Computed values

r2SCAN meta-GGA gives a Fe atom occupying an Ir lattice site in ZnCoIrZr [F-43m] (1 in 8) (remark: doubtful: a missing or small moment may come from starting with too little spin, or none) a N(E) within ~0.4 eV of E_F of 0.316 states/eV per atom.